PET-OMat-S+D3(BJ) (machine-learned potential) run on α-MgCl2 (R-3m), +2% biaxial strain in the (0001) plane finished: energy relative to the unstrained cell = 4.457 meV/atom, mean in-plane stress, positive in tension = 1.578 GPa